Simulation summary

DFT-r2SCAN run on GaP (gallium phosphide), N-vacancy pair (N_P–V_Ga), lowest-energy configuration for each charge state (remark: not checked against measurements) finished: minimum principal component of the elastic dipole tensor, charge state -1, Fermi level at the valence band maximum (positive for expansion) = -17.1 eV, median eigenvalue of P_ij for q = -1 and E_F = E_v (positive = lattice expansion) = -17.1 eV, largest principal value of the elastic dipole tensor in charge state -1 with the Fermi level at the VBM (positive for lattice expansion) = -3.0 eV
r2SCAN+rVV10 run on 5-atom Mg nucleus on a Pt(111) substrate, not reacted with the substrate (remark: this method missed its lab check; the program warned about an electronic state) finished: energy difference between heaped or upright and flat-lying structures (former minus latter) = 1.72 eV
DFT-PBEsol run on Ru-site Co in the Σ5 (210)/[001] symmetric tilt GB of RuAl with the CsCl structure, areal solute density 0.84 atoms/nm² (remark: not checked against measurements; the functionals disagree on the sign) finished: E_seg (best site, relative to the matching site in bulk RuAl, negative if bound) = 0.16 eV
r2SCAN+rVV10 run on t-KNbO₃(001) (space group P4mm) between Ru-terminated RuAl(001) electrodes in short circuit, 16-cation-plane film, NbO₂-terminated at the bottom and KO-terminated at the top, RuAl (CsCl type) strained to the film in-plane lattice, sharp interfaces, single domain, polarization up, toward the top electrode (remark: the same calculation in HSE06 missed its lab check; the electrode is strained by up to 5.8%; sensitive to the k-mesh; carriers spilled into the film in r2SCAN+rVV10, so barriers and fields reflect a pinned band edge, not the interface) finished: E_C − E_F at the interface that the polarisation points away from = 0.49 eV, electron Schottky barrier height with polarization pointing toward the interface = -0.28 eV, p-type SBH (polarization away from the interface) = 1.48 eV, hole barrier Φ_h at the interface with positive bound polarization charge = 2.25 eV